Simulation summary

Compound & System & Method & Remark & Result \\
\hline
a-InGaO (In:Ga = 2:1) & In atom (bonded to 6 O at 2.11 to 2.28 Å), undefected host, quenched structure no. 5 & LAK on r2SCAN geometries & such values missed their lab check, which had only other elements; a learned potential made the glass & C_Q (e²qQ/h) of ¹¹⁵In 169 MHz \\
amorphous In-Zn oxide (In:Zn = 5:1) & In atom (bonded to 5 O at 2.10 to 2.30 Å), defect-free, quenched sample 7 & r2SCAN with semicore states & such values missed their lab check, which had only other elements; a learned potential made the glass & C_Q (e²qQ/h) of ¹¹⁵In 209 MHz \\
a-InZnO (In:Zn = 2:1) & In atom (bonded to 6 O; to 5 O without the defect; 3.50 Å from the defect) at an O vacancy holding two H (charge +2; as one H on metal and a hydroxyl; the missing O was bonded to 4 In; nearest metals In at 1.9 Å, In at 2.0 Å, In at 2.4 Å, In at 2.6 Å and In at 3.3 Å) & DFT (r2SCAN) & such values missed their lab check, which had only other elements; a learned potential made the glass; includes a lasting rearrangement of the glass & C_Q (e²qQ/h) of ¹¹⁵In -135 MHz; asymmetry parameter η of the electric field gradient tensor 0.14 \\
a-InZnO (In:Zn = 1:2) & In atom (bonded to 5 O at 2.06 to 2.30 Å), undefected host, quenched structure no. 4 & LAK on r2SCAN geometries & such values missed their lab check, which had only other elements; a learned potential made the glass & C_Q (e²qQ/h) of ¹¹⁵In 178 MHz \\
a-InZnO (In:Zn = 1:1) & In atom (bonded to 5 O; to 6 O without the defect; 2.83 Å from the defect) at an O vacancy with one H 2.0 Å away (charge -1; as H on metal; the missing O was bonded to 3 In and 1 Zn; the metals nearest to the vacant site are Zn at 1.5 Å, In at 2.0 Å, In at 2.3 Å, In at 2.8 Å and In at 3.0 Å) & DFT (r2SCAN) & such values missed their lab check, which had only other elements; a learned potential made the glass; it may ionize in a larger cell; metals trap two of the electrons, and in HSE06 such forms are almost never as stable as charge +1 & C_Q (e²qQ/h) of ¹¹⁵In 179 MHz; asymmetry parameter η of the electric field gradient tensor 0.38 \\
In2O3 with an amorphous structure & In atom (bonded to 5 O; 3.64 Å from the defect) at an O vacancy holding one H (charge +1; as H on metal; the missing O was bonded to 4 In; nearest metals In at 2.0 Å, In at 2.1 Å, In at 2.2 Å, In at 2.9 Å and In at 3.5 Å) & DFT (r2SCAN) & such values missed their lab check, which had only other elements; a learned potential made the glass & C_Q (e²qQ/h) of ¹¹⁵In -103 MHz; asymmetry parameter η of the electric field gradient tensor 0.87 \\
In-Ga-Zn oxide (amorphous, 3:1:1 metal atomic ratio) & In atom (bonded to 4 O; 2.95 Å from the defect) at interstitial H (charge -1; as H on metal; nearest metals In at 1.9 Å, In at 2.2 Å, Ga at 2.8 Å, Zn at 2.9 Å and In at 2.9 Å) & DFT (r2SCAN) & such values missed their lab check, which had only other elements; a learned potential made the glass; usually not the lowest form at this charge & C_Q (e²qQ/h) of ¹¹⁵In 208 MHz; asymmetry parameter η of the electric field gradient tensor 0.50 \\
a-InGaO (In:Ga = 3:1) & In atom (bonded to 5 O at 2.11 to 2.38 Å), undefected host, quenched structure no. 7 & LAK on r2SCAN geometries & such values missed their lab check, which had only other elements; a learned potential made the glass; the sign means little, as η is near 1 & C_Q (e²qQ/h) of ¹¹⁵In 159 MHz \\